tetragonal AgCoHf4 in P4/mmm / DFT (r2SCAN) / bulk modulus B: 125 GPa
rhombohedral DyTlSe2 in R-3m / hybrid DFT (HSE06) (remark: 4f moments left out) / net magnetization: 0.0 μB per atom
half-Heusler YPdSb in F-43m / DFT (r2SCAN) / relative energy of the ZrBeSi-type structure: 112 meV per atom
cubic Mo2MgO4 in Fd-3m, start: r²SCAN+U / DFT (r2SCAN+U) / r²SCAN+U bandgap before the G₀W₀ correction: 2.77 eV
cubic VCa6O8 in Fm-3m / DFT (r2SCAN) (remark: the magnetic order is undecided) / net magnetization: 0.0 μB per atom
orthorhombic HgNi2Tm6 in Immm / PBEsol+DMFT at 600 K with a fixed double counting, paramagnetic (remark: 4f levels left out; 4f moments left out) / DMFT gap in the paramagnetic phase: 0.0 eV / DMFT mass enhancement 1/Z: 1.03 / γ_DMFT per f.u.: 20.0 mJ/(mol K²) / largest unscreened (instantaneous) local moment along one axis within DMFT: 1.01 μB / maximum persistent local moment μ_loc (one Cartesian component, paramagnetic DMFT): 0.03 μB
hexagonal Zn4CoNd in P-6m2 / DFT (r2SCAN) (remark: 4f levels left out) / computed band-gap energy: 0.0 eV
Th2C2Bi in C2/c / DFT (r2SCAN) / net magnetization: 0.0 μB per atom